Computed values

HSE gives a (001)-oriented SnTaTi surface [No. 139] (14.6 Å thick) a calculated band gap of 0.00 eV. HSE gives perovskite YGaO3 [Pnma] a calculated band gap of 5.83 eV. HSE gives the (101) surface of La5Ga4Al [P4/mmm] (3.6 Å film) a calculated band gap of 0.00 eV. rMS-RPBEl gives Ti$_{2}$ScCa$_{3}$O$_{9}$ [No. 164] a calculated band gap of 0.00 eV. r²SCAN gives Li$_{6}$P$_{2}$Te$_{3}$Se$_{5}$ [No. 1] a calculated band gap of 1.53 eV. HSE predicts that a (110)-oriented AgIrZrSc surface [No. 216] (9.3 Å thick) has a calculated band gap of 0.00 eV. HSE predicts that a (0001)-oriented Sn$_{3}$Co$_{2}$ surface [No. 194] (12.6 Å thick) has a calculated band gap of 0.00 eV. GAM gives Pd$_{10}$Mn [No. 12] a calculated band gap of 0.00 eV. HSE03 gives Mg2AlNb6C3 [Cm] a calculated band gap of 0.00 eV. HSE predicts that CdKAs [No. 129] has a calculated band gap of 0.82 eV. GGA-PBEsol predicts that a (110)-oriented Mo$_{2}$NbTa$_{3}$ surface [No. 123] (6.8 Å thick) has a calculated band gap of 0.00 eV. WC predicts that MnFe2PtNi4 [Amm2] has a calculated band gap of 0.00 eV. HSE12s gives GaCuV$_{2}$ [No. 11] (remark: doubtful) a calculated band gap of 0.00 eV. HSE12 gives a (010)-oriented Al$_{3}$InSb$_{4}$ surface [No. 8] (8.9 Å thick) a calculated band gap of 1.52 eV. HSE predicts that Al$_{5}$CuPtSr [No. 44] has a calculated band gap of 0.00 eV. r²SCAN gives the (110) surface of TiSnS2Se2 [Imm2] (15.3 Å film) a calculated band gap of 0.52 eV. r²SCAN gives AlPrGe [No. 109] a calculated band gap of 0.00 eV. HSE gives the (110) surface of Mg3Pd2In [P4/mmm] (6.6 Å film) a calculated band gap of 0.00 eV. HISS predicts that AuMn$_{2}$N [No. 166] has a calculated band gap of 0.00 eV. HSE predicts that Cu$_{2}$AgRu [No. 156] has a calculated band gap of 0.00 eV. HSEsol predicts that a (001) film of germanium oxide (approx. thickness 10 Å, Te instead of the outermost O) has a calculated band gap of 2.37 eV. mTASK predicts that Sr$_{4}$Li$_{4}$AsP$_{3}$ [No. 6] has a calculated band gap of 2.61 eV. HSE12s gives a (11$\bar{2}$0)-oriented Pt$_{3}$Co surface [No. 166] (4.1 Å thick) a calculated band gap of 0.00 eV. HSE gives a (10$\bar{1}$0)-oriented Cu$_{2}$CaSi surface [No. 166] (5.9 Å thick) a calculated band gap of 0.00 eV. r²SCAN predicts that the (100) surface of AgCuSb [I4/mmm] (8.3 Å film) has a calculated band gap of 0.00 eV. r²SCAN gives a (100)-oriented RhLaBa$_{2}$ surface [No. 129] (8.2 Å thick) a calculated band gap of 0.00 eV. In experiments on bulk Ti3Al (P63/mmc), the band gap is 0 eV (metallic, no gap). HSE predicts that the (10-10) surface of Ti3Al [P63/mmc] (19.7 Å film) has a calculated band gap of 0.00 eV. HISS gives a (010) film of NbHf$_{3}$VC$_{5}$ (thickness: approx. 9 Å, indexing: ordered cell, substitution: Ti for outermost Nb) a calculated band gap of 0.00 eV. MS-PBEl predicts that a (11$\bar{2}$0)-oriented B$_{5}$PAs$_{3}$Sb surface [No. 160] (6.8 Å thick) has a calculated band gap of 0.72 eV. HSE predicts that Cd$_{7}$ZnHg$_{2}$S$_{4}$Se$_{6}$ [No. 8] has a calculated band gap of 1.20 eV. GW (G0W0 from r2SCAN) predicts that In$_{6}$P$_{4}$SbAs [No. 21] has a calculated band gap of 0.69 eV. Measurements on bulk RhNb (phase not stated) find a band gap of 0 eV (a metal, no gap). HSE predicts that a (001)-oriented RhNb surface [No. 10] (18.0 Å thick) has a calculated band gap of 0.00 eV.